Calculated properties

With r²SCAN, we obtain for LaAgW$_2$O$_8$ (space group I$\bar{4}$, No. 82) a volume of 14 Å³ per atom. With GGA-PBEsol, we obtain for the (10$\bar{1}$0) surface of RbFeMo$_2$O$_8$ (space group P$\bar{3}$, No. 147) (14.8-Å-thick slab) (remark: not the ground state) an electron affinity of 5.2 eV. Calculations on LaHfSbO$_6$ (space group P312, No. 149) with HSE06 yield a computed band gap of 5.2 eV. Calculations on neutral antisite Sn on the Ge sublattice (Sn$_{Ge}$) (site 1 of 5) in ordered Sn$_{0.3125}$Ge$_{0.3125}$Si$_{0.375}$ (space group P1, No. 1) (32-atom host supercell) with r²SCAN yield a computed gap between filled and empty levels of 0.000 eV.